DFT results

PBEsol+DMFT gives NbAl2 in P2/m a largest lasting moment of a d shell in the paramagnet of 0.098 μB, a largest instantaneous moment of a d shell of 1.720 μB and a mass enhancement of the quasiparticles of 1.096. PBEsol predicts that a substitutional Ag impurity at the Ni site (Ag_Ni) in Cu3Au-type Ni3Sn (1 in every 24 substituted) has a density of states within about 0.4 eV of the Fermi level of 0.664 states/eV per atom.